First-principles data

| compound | symmetry | functional | result |
|---|---|---|---|
| Hf3ZrN4 | C2/m | TPSS | calculated VBM–CBM gap 0.00 eV |
| hexagonal BaTe3Zr | No. 194 | DFT-PBE | crystal density 5.784 g/cc; mean nearest-neighbour distance 3.109 Å; unit-cell edge length a 7.808 Å; unit cell dimension c 6.649 Å; average of the 2 shortest interatomic distances from the Te site 2.910 Å |